Computed values

## Sr8Sb4OF2 [I4/mmm]
HSE06 with independent particles results
electronic dielectric constant ε_∞ (HSE06, IPA): 6.71
HSE06 absorption coefficient at 193 nm: 110.60 per μm

## GaPtSr2 [Amm2]
Meep, on r2SCAN results
wire-grid extinction ratio (ER) at λ = 248 nm: 16.2 dB
248 nm transmittance as a wire-grid polarizer: 40 %